## boron ingress at the Si/Ti-terminated (0001) face of Ti$_{5}$Si$_{3}$, 2.1 B atoms per nm², from the lowest-energy adsorption site to the lowest-energy subsurface site at depth ≤ 2.15 Å
RPBE on rescaled rev-vdW-DF2 geometries results
remark: not checked against measurements
E$_{a}$ (overall, without ZPE): 0.22 eV